Computed values

Formula & Symmetry & Functional & Result \\
\hline
Ba$_{3}$Sr$_{3}$As$_{2}$P$_{4}$ & P-62m & r2SCAN+rVV10 & smallest phosphorus–phosphorus separation d$_{min}$ 2.28 Å; smallest arsenic–arsenic separation d$_{min}$ 2.51 Å; Sr–P nearest-neighbor distance 3.07 Å; Ba–As nearest-neighbor distance 3.30 Å \\
sodium neptunium chloride Na$_{3}$NpCl$_{6}$ & R-3 & r2SCAN+rVV10 & Na–Cl nearest-neighbor distance 2.71 Å; Np–Cl nearest-neighbor distance 2.75 Å \\
francium sodium mercury fluoride FrNa$_{4}$Hg$_{3}$F$_{12}$ & Im-3 & r2SCAN & Hg–F nearest-neighbor distance 2.16 Å; Na–F nearest-neighbor distance 2.27 Å; Fr–F nearest-neighbor distance 3.15 Å \\
rubidium calcium manganese chloride Rb$_{3}$CaMn$_{2}$Cl$_{9}$ & P-3m1 & r2SCAN+U+rVV10 & Mn–Cl nearest-neighbor distance 2.50 Å; Ca–Cl nearest-neighbor distance 2.66 Å; Rb–Cl nearest-neighbor distance 3.59 Å \\